First-principles data

The reaction Si-N + CH3OH → Si-OCH3 + H-N of one molecule with one Si-N bond in Si2N2O glass (for a single 1.72 Å bond selected for its low transition-state energy, attacked Si coordinated by 1 O and 3 N, leaving N by 3 Si at 87° and 122° to that bond) was studied in r2SCAN+rVV10 (remark: barely checked against measurements; a learned potential made the glass; probably about 0.2 eV too low, to judge by coupled cluster on molecules; the attacked bond doesn't fully break), where its transition-state energy relative to the gas-phase molecule and pristine glass equals 0.90 eV and its reaction barrier measured from the molecule's most stable state beside the bond equals 1.05 eV.
The reaction Ge-S + H2S → Ge-SH + H-S of one molecule with one Ge-S bond in GeS2 glass (for one representative 2.26 Å Ge–S bond, attacked Ge coordinated by 4 S, leaving S by 2 Ge, Ge–S–Ge angle 82°) was studied in r2SCAN+rVV10 (remark: barely checked against measurements; a learned potential made the glass; probably about 0.2 eV too low, to judge by coupled cluster on molecules), where its transition-state energy relative to the gas-phase molecule and pristine glass equals 1.21 eV and its reaction barrier measured from the molecule's most stable state beside the bond equals 0.47 eV.
The reaction As-As + HCl → As-Cl + H-As of one molecule with one As-As bond in amorphous As2Se3 (at one 2.5 Å bond picked as typical, with the attacked As bonded to 2 Se and 1 As, and the leaving As to 2 Se and 1 As at angles of 89° and 101° to the bond) was studied in PBE0-D3(BJ) on r2SCAN+rVV10 geometries (remark: barely checked against measurements; a learned potential made the glass; probably about 0.2 eV too low, to judge by coupled cluster on molecules; the highest of 2 saddles), where its transition-state energy relative to the gas-phase molecule and pristine glass equals 1.06 eV and its reaction barrier measured from the molecule's most stable state beside the bond equals 1.03 eV.
Within PBE0-D3(BJ) on r2SCAN+rVV10 geometries, the reaction Si-C + HBr → Si-Br + H-C of one molecule with one Si-C bond in amorphous SiOCN with 11% H (modelled as Si40O40N18C10H14) (at one 1.84 Å bond picked as typical, with the attacked Si bonded to 1 O and 3 C, and the leaving C to 2 H and 2 Si at angles of 105°, 109° and 114° to the bond) (remark: barely checked against measurements; the glass is a bond-switching model; probably about 0.2 eV too low, to judge by coupled cluster on molecules; the highest of 2 saddles; a higher saddle may lie on the way) is found to have a transition-state energy relative to the gas-phase molecule and pristine glass of 2.49 eV and a reaction barrier measured from the molecule's most stable state beside the bond of 3.13 eV.
Within HSE06-D3(BJ)//r2SCAN+rVV10, the etch step (*N)2(*NH)Si(SH) + HCl(g) → (*N)2(*NH)SiCl + H2S(g) (HCl replacing SH) on (0001) surface of β-Si3N4 terminated by NH2 (6.0 nm⁻²) and NH (6.0 nm⁻²) (simulation cell of 1.50 nm²) (remark: r2SCAN+rVV10 missed its lab check on barriers; a higher saddle may lie on the way; a lower path may exist; the saddle may be that of another motion) is found to have a ΔETS vs. isolated reactants of 1.35 eV and a reverse barrier height measured from the adsorbed product state of 1.96 eV.
The reaction Se-Se + CH3OH → Se-OCH3 + H-Se of one molecule with one Se-Se bond in GeSe2 glass (at one 2.31 Å bond picked for a low product, with the attacked Se bonded to 1 Se and 1 Ge, and the leaving Se to 1 Se and 1 Ge at an angle of 108° to the bond) was studied in PBE0-D3(BJ) on r2SCAN+rVV10 geometries (remark: barely checked against measurements; a learned potential made the glass; probably about 0.2 eV too low, to judge by coupled cluster on molecules; the highest of 2 saddles), where its transition-state energy relative to the gas-phase molecule and pristine glass equals 2.30 eV and its reaction barrier measured from the molecule's most stable state beside the bond equals 2.77 eV.
Within PBE0-D3(BJ) on r2SCAN+rVV10 geometries, the reaction Al-O + HF → Al-F + H-O of one molecule with one Al-O bond in amorphous MgAl2O4 (lowest found in a search over such bonds) (remark: barely checked against measurements; a learned potential made the glass; probably about 0.2 eV too low, to judge by coupled cluster on molecules; the search is unsure in glasses with a metal; the molecule may have easier ways to react; the attacked bond doesn't fully break; a higher saddle may lie on the way) is found to have a transition-state energy relative to the gas-phase molecule and pristine glass of -0.37 eV.
The reaction Si-Si + HCl → Si-Cl + H-Si of one molecule with one Si-Si bond in a-Si:H supercell of composition H12Si108 (hydrogen atomic fraction 10%) (at one 2.33 Å bond selected for its low-energy transition state, attacked Si coordinated to 4 Si, leaving Si to 4 Si at 89°, 111° and 134° to that bond) was studied in r2SCAN+rVV10 (remark: barely checked against measurements; a learned potential made the glass; other bonds change too; some cells of the glass have a lower form; probably about 0.2 eV too low, to judge by coupled cluster on molecules), where its transition-state energy relative to the gas-phase molecule and pristine glass equals 0.20 eV.
The reaction Si-C + HBr → Si-Br + H-C of one molecule with one Si-C bond in hydrogenated amorphous silicon carbide (SiC:H) with 42% H (modelled as Si40C44H60) (at one 1.89 Å bond picked for a low product, with the attacked Si bonded to 4 C, and the leaving C to 1 H and 3 Si at angles of 84°, 113° and 116° to the bond) was studied in r2SCAN on r2SCAN+rVV10 geometries (remark: barely checked against measurements; the glass is a bond-switching model; probably about 0.2 eV too low, to judge by coupled cluster on molecules), where its transition-state energy relative to the gas-phase molecule and pristine glass equals 1.98 eV and its reaction barrier measured from the molecule's most stable state beside the bond equals 1.34 eV.
Within r2SCAN+rVV10, the reaction Nb-O + NH3 → Nb-NH2 + H-O of one molecule with one Nb-O bond in Nb2O5 glass (for one representative 2 Å Nb–O bond, attacked Nb coordinated by 6 O, leaving O by 2 Nb, Nb–O–Nb angle 148°) (remark: barely checked against measurements; a learned potential made the glass; other bonds change too; probably about 0.2 eV too low, to judge by coupled cluster on molecules; the search is unsure in glasses with a metal; the attacked bond doesn't fully break) is found to have a transition-state energy relative to the gas-phase molecule and pristine glass of 1.40 eV.
Within r2SCAN on r2SCAN+rVV10 geometries, the reaction Si-O + NH3 → Si-NH2 + H-O of one molecule with one Si-O bond in HfSiO4 glass (minimum encountered when sampling such bonds) (remark: barely checked against measurements; a learned potential made the glass; probably about 0.2 eV too low, to judge by coupled cluster on molecules; the search is unsure in glasses with a metal; the attacked bond doesn't fully break) is found to have a transition-state energy relative to the gas-phase molecule and pristine glass of 0.21 eV.
Within PBE0-D3(BJ) on r2SCAN+rVV10 geometries, the reaction Zn-O + HF → Zn-F + H-O of one molecule with one Zn-O bond in amorphous Zn2SiO4 (mean over 2 typical bonds) (remark: barely checked against measurements; a learned potential made the glass; probably about 0.2 eV too low, to judge by coupled cluster on molecules; the search is unsure in glasses with a metal; many such bonds gave no path; the molecule may have easier ways to react; at some sites the attacked bond doesn't fully break; at some sites a higher saddle may lie on the way) is found to have a transition-state energy relative to the gas-phase molecule and pristine glass of 0.95 eV.
Within r2SCAN+rVV10, the reaction Si-O + H2 → Si-H + H-O of one molecule with one Si-O bond in Si4O5N2 glass (one 1.65 Å bond screened for low saddle-point and product energies, nearest neighbours 2 O plus 2 N for the attacked Si and 2 Si for the leaving O, whose bond angle is 91°) (remark: barely checked against measurements; a learned potential made the glass; other bonds change too; probably about 0.2 eV too low, to judge by coupled cluster on molecules) is found to have a transition-state energy relative to the gas-phase molecule and pristine glass of 1.34 eV and a reaction barrier measured from the molecule's most stable state beside the bond of 0.82 eV.
Within rev-vdW-DF2 on r2SCAN+rVV10 geometries, the reaction Ge-Ge + H2O → Ge-OH + H-Ge of one molecule with one Ge-Ge bond in amorphous GeSe (lowest found in a search over such bonds) (remark: barely checked against measurements; a learned potential made the glass; probably about 0.2 eV too low, to judge by coupled cluster on molecules) is found to have a transition-state energy relative to the gas-phase molecule and pristine glass of 0.34 eV.
Within rev-vdW-DF2 on r2SCAN+rVV10 geometries, the reaction Si-O + HCl → Si-Cl + H-O of one molecule with one Si-O bond in SiO2 (amorphous, low density) (minimum encountered when sampling such bonds) (remark: barely checked against measurements; the glass is a bond-switching model; probably about 0.2 eV too low, to judge by coupled cluster on molecules; the attacked bond doesn't fully break) is found to have a transition-state energy relative to the gas-phase molecule and pristine glass of 0.55 eV.
Within rev-vdW-DF2 on r2SCAN+rVV10 geometries, the reaction Ga-O + NH3 → Ga-NH2 + H-O of one molecule with one Ga-O bond in amorphous Ga2O3 (lowest found in a search over such bonds) (remark: barely checked against measurements; a learned potential made the glass; probably about 0.2 eV too low, to judge by coupled cluster on molecules; the search is unsure in glasses with a metal; the attacked bond doesn't fully break; includes a lasting rearrangement of the glass) is found to have a transition-state energy relative to the gas-phase molecule and pristine glass of -0.14 eV.